Calculated properties

## bare Ru(0001) surface, full inhibitor layer of benzaldehyde (bound by benzaldehyde → C7H5O* + ½ H2), inhibitor coverage 2.5 nm⁻² (molecules), 1.57 nm² cell
r2SCAN+rVV10 results
average length of the O–Ru bonds anchoring the molecules to the surface: 2.16 Å
average length of the C–Ru bonds anchoring the molecules to the surface: 2.27 Å
mean Q_Bader of a molecule's largest adsorbed fragment: -0.92 e
change in cell dipole moment relative to the uninhibited surface, positive with the positive end outward: 1.08 e Å